Task: estimate the r2SCAN+rVV10 result for Cs4TeS5 (space group Pmc21).
Answer: net magnetic moment 0.00 μB/atom

Task: estimate the r2SCAN+rVV10 result for orthorhombic TlCa$_{2}$AsTe$_{4}$ (space group Cmmm, no. 65).
Answer: volume 31.1 Å³/atom

Q: What does r2SCAN+rVV10 give for hexagonal K$_{3}$Cd$_{2}$ZnSb$_{3}$ (space group P$\bar{6}$2m, no. 189)?
A: The volume is 32.6 Å³/atom.

Task: estimate the r2SCAN+rVV10 result for Ca2RuRh3 (space group R-3m).
Answer: formation energy -0.29 eV/atom